[G0W0 with spin-orbit coupling] Li2ZnBr4 (space group Pnma): computed bandgap = 6.31 eV
[HSE06] Ra2ZrS4 (space group I4/mmm): computed bandgap = 1.52 eV
[HSE06] FeSi₂₃O₄₈ (space group C2, No. 5): computed bandgap = 2.38 eV
[HSE06] BiCuS (space group Pnma, No. 62): computed bandgap = 0.36 eV